Computed values

## monoclinic HfO2, C_O–Sr_Hf center, charge +2, on the O site with 3 Hf at 2.04 to 2.14 Å
r2SCAN results
remark: such values missed their lab check
initial-state O 1s binding-energy shift from the perfect crystal (one atom 4.6 Å from the defect's centre): 0.75 eV
initial-state O 1s binding-energy shift from the perfect crystal (one atom 5.8 Å from the defect's centre): 0.82 eV